Calculations on an Y dopant on a Zr site complexed with an O vacancy in ordered Hf0.5Zr0.5O2 (Pc) (polar orthorhombic phase, Hf and Zr in alternate (001) planes, charge 0, spin 1/2, on the O site with 1 Hf and 2 Zr at a mean 2.11 Å, about C1 symmetry, nucleus: Zr with 6 O at 2.01 to 2.25 Å, 3.59 Å from the atom with the most spin) with r2SCAN on HSE06 geometries (remark: the isotropic part lacks core polarization; in a test radical the isotropic part was over 25% off the all-electron value) yield an anisotropic component (A∥ − A_iso)/2 of the ⁹¹Zr hyperfine tensor of -10.3 MHz.
With PBEsol on HSE06 geometries, we obtain for an Al dopant on a Si site complexed with an Y dopant on a Zr site in tetragonal ZrSiO4 (zirconium(IV) silicate) (I41/amd) (charge -1, spin 1/2, about Cs symmetry, nucleus: Zr with 8 O at 2.11 to 2.28 Å, 2.28 Å from the atom with the most spin) (remark: the isotropic part lacks core polarization) an anisotropic component (A∥ − A_iso)/2 of the ⁹¹Zr hyperfine tensor of 0.37 MHz.
With HSE, we obtain for a La dopant on a Zr site complexed with an O vacancy in monoclinic zirconium(IV) oxide (P21/c) (charge 0, spin 1/2, on the O site with 3 Zr at a mean 2.09 Å, about C1 symmetry, nucleus: Zr with 7 O at 2.04 to 2.29 Å, 3.46 Å from the atom with the most spin) (remark: hardly checked against measurements for such a metal; the orbital term is left out, and may be large; the isotropic part lacks core polarization) an anisotropic component (A∥ − A_iso)/2 of the ⁹¹Zr hyperfine tensor of -0.66 MHz.
Calculations on a Zn dopant on a Ga site complexed with a Zr dopant on a Ga site in monoclinic gallium sesquioxide (charge +1, spin 1/2, on the Ga site with 4 O at a mean 1.84 Å and the Ga site with 6 O at a mean 2.00 Å, about C1 symmetry, nucleus: Zr with 6 O at 1.97 to 2.21 Å, part of the defect, 4.67 Å from the atom with the most spin) with PBEsol on HSE06 geometries (remark: the isotropic part lacks core polarization) yield an anisotropic component (A∥ − A_iso)/2 of the ⁹¹Zr hyperfine tensor of -0.20 MHz.